First-principles data

Crystal; Space group; System; Theory; Remark; ¹¹⁵In isotropic hyperfine constant [MHz]; Axial hyperfine parameter b for indium-115 (with A∥ = a + 2b) [MHz]
bixbyite diindium trioxide; Ia-3; Hg dopant on an In site (HgIn), charge 0, spin 1/2, on the In site with 6 O at a mean 2.19 Å, about C2 symmetry, nucleus: In with 6 O at 2.12 to 2.23 Å, 2.23 Å from the atom with the most spin, mean of 2 alike; DD-PBE0 on HSE06 geometries; the isotropic part lacks core polarization; -60.5; -0.60